Computed values

[DFT (r2SCAN)] monoclinic Pb₂Zr₃O₈ [C2/m], element: O, face: (1 0 0): surface oxygen vacancy formation energy = 5.60 eV